Crystal, Space group, Case, Method, Remark, Cleaving energy [J m⁻²]
ZnSnBr6, No. 146, "two-dimensional structure, 3L", PBE+D3, -, 0.2
H4CdZnO4, No. 10, "two-dimensional structure, 2L", MACE-MPA-0+D3(BJ) (machine-learned potential), -, 0.4
BN, No. 42, "two-dimensional structure, 4L", LDA, doubtful: this method may have relaxed the cell to another structure than the given one, 0.2
SnBiSbTe4, No. 11, "two-dimensional structure, 2L", LDA, -, 0.3
Bi2Sb2SeTe5, No. 6, "two-dimensional structure, 2L", PBE+D3(BJ), -, 0.5
Mo3WS4Se4, No. 160, "two-dimensional structure, 2L", MACE-MPA-0+D3(BJ) (machine-learned potential), -, 0.5
Sb2SSeTe, No. 160, "two-dimensional structure, 1L", PET-OMAD-S+D3(BJ) (machine-learned potential), -, 0.7
gray As, R-3m, "sheet, 1 layer", rev-vdW-DF2, doubtful, 0.5
C, No. 69, "two-dimensional structure, 4L", non-SCC DFTB+LJ (tight binding), doubtful: it includes the strain energy of another functional's geometry, 0.6
2H-TaS2, -, "two-dimensional structure, 1L", PBE+D3(BJ), -, 0.6
As4P3Br3, Cm, "sheet, 1 layer", PBE+D3(BJ), -, 0.3
MoSeTe, No. 164, "two-dimensional structure, 1L", PET-OMat-S+D3(BJ) (machine-learned potential), -, 0.6
ordered MoS1.5Se0.5, No. 11, "two-dimensional structure, 1L", MACE-MPA-0+D3(BJ) (machine-learned potential), -, 0.5
BiSbSeTe2, No. 160, "two-dimensional structure, 1L", PBE+D3(BJ), -, 0.4
Bi3SbSeTe5, Pm, "sheet, 1 layer", PBE+D3(BJ), -, 0.4
1T-VTe2, P-3m1, "sheet, 3 layers", PBE+D3(BJ), -, 0.7
TaMoSe4, No. 8, "two-dimensional structure, 2L", PBE+D3(BJ), -, 0.6
BAs, Fmm2, "sheet, 3 layers", rVV10, -, 0.3
CaPb3I8, P-3m1, "sheet, 2 layers", PBE+D3(BJ), -, 0.2
WSSe, Cm, "sheet, 2 layers", PBE+D3(BJ), -, 0.6
SnCuO2, No. 99, "two-dimensional structure, 3L", PBE+D3(BJ), -, 0.4
NbSe2, R-3m, "sheet, 2 layers", PBE+D3(BJ), -, 0.6
WTe2, No. 31, "two-dimensional structure, 1L", PBE+D3(BJ), -, 0.6
ordered GeS0.5Se0.5, No. 26, "two-dimensional structure, 1L", rev-vdW-DF2, -, 0.5